Within HSE06-D3(BJ)//r2SCAN+rVV10, the reaction Sn* + F* + Si(CH3)3(OCH3)(g) → Sn(OCH3)* + SiF(CH3)3(g) at a top Sn atom (originally bonded to 6 F) on (001) surface of SnF4 (1.65 nm² cell) (remark: not checked against measurements) is found to have a ligand uptake energy (negative = exothermic) of -0.49 eV.

Within PBEsol, a bcc Mo bicrystal with H at its Σ3 (110) twist boundary (one solute atom per 0.84 nm²) (remark: only its sign in r2SCAN was checked against measurements) is found to have a Rice-Wang ΔW_sep per solute, no solute migration to a better surface site after cleavage (< 0 embrittling) of -0.76 eV.

Within DD-PBE0 on HSE06 geometries, the Au–C complex (Au(Si)–C(Si)) in Si (silicon) (charge -1, spin 1, about C3v symmetry, nucleus: Si with 3 Si at 2.35 Å and 1 Au at 2.47 Å, 2.47 Å from the atom with the most spin, mean of 3 alike) is found to have a net spin within the atom's Voronoi cell of 0.243 electrons.

One impact of a neutral 25 eV Ar atom on amorphous SiO2 with 4.1 Si-CH3 per nm² (incident along the normal, aimed at a point 0.1 Å from the highest Si atom, on a line that passes 1.28 Å from H 1.7 Å above the top and 1.40 Å from C 0.8 Å above the top, slab at 0 K, at the moment of the greatest force on the projectile) was studied in r2SCAN+rVV10 on r2SCAN geometries (remark: not checked against measurements; one trajectory, not a mean; a learned potential made the glass), where its PE vs. resting slab + distant projectile equals 13.00 eV.

Within DD-RSH-CAM, a B-for-Mo substitution (B(Mo)) in 2H-molybdenum diselenide (remark: a charge may not be stable; a lower state may be missing; this method missed its lab check) is found to have a double acceptor level (-1/-2) above Ev of 1.08 eV and a double acceptor level (-1/-2) below Ec of 0.30 eV.

A Ga atom (bonded to 5 O; 3.61 Å from the defect) at an O vacancy (charge 0; the missing O was bonded to 1 In, 1 Ga and 1 Zn; nearest metals Ga at 1.6 Å, Zn at 1.6 Å, In at 2.0 Å, In at 3.5 Å and Ga at 3.6 Å) in amorphous In-Ga-Zn-O (In:Ga:Zn = 2:1:2) was studied in r2SCAN (remark: not checked against measurements; a learned potential made the glass; with the core hole its sign may differ), where its Ga 1s binding energy shift in the initial-state approximation, relative to the Ga mean in the pristine film equals 0.13 eV and its initial-state Ga 1s core-level binding energy shift relative to the same atom in the defect-free structure equals -0.08 eV.

Within harmonic transition-state theory on optB88-vdW//rev-vdW-DF2, the splitting of surface-bound SiH2Cl into surface-bound SiHCl and one hydrogen adatom on the molybdenum/silicon-terminated (110) face of tetragonal MoSi2 (remark: the same calculation in rev-vdW-DF2 missed its lab check on barriers) is found to have a log₁₀ of the forward rate constant kf (s⁻¹) at 200 °C of 10.6, a log₁₀ of the forward rate constant kf (s⁻¹) at 300 °C of 11.0, a log₁₀ of the forward rate constant kf (s⁻¹) at 400 °C of 11.3 and a log₁₀(k_−1/s⁻¹), reverse step, per site with θ = 1 for each reacting adsorbate, T = 300 °C of 9.6.

thermal ALD of cobalt on Co(0001) with Co2(CO)8 as the precursor, followed by NH3 and then H2 (doses: 10 Pa for 2 s then 100 Pa for 10 s then 100 Pa for 10 s, with 5 s purges) was studied in a mean-field microkinetic model on RPBE//rev-vdW-DF2 (worse than guessing on published processes) (remark: this model missed its lab check; the model has no sink for the precursor's carbon, so any that stays limits growth; unlimited, CVD-like growth from an endless supply of gas), where its net GPC (Co, 100 °C) equals 2300 atoms/nm², its net GPC (Co, 200 °C) equals 110000 atoms/nm², its net GPC (Co, 300 °C) equals 170000 atoms/nm² and its net GPC (Co, 400 °C) equals 140000 atoms/nm².